Computed values

compound & case & theory & remark & ⁵⁵Mn quadrupole coupling constant C_Q [MHz] & η_Q \\
\hline
wurtzite gallium mononitride & pair made of F at an interstitial site and Mn on the Ga site, charge -1, spin 2, about Cs symmetry, nucleus: Mn with 1 F at 1.82 Å and 4 N at 1.95 to 2.08 Å, part of the defect and with the most spin & DFT-HSE06 & not checked against measurements & 24.7 & 0.16 \\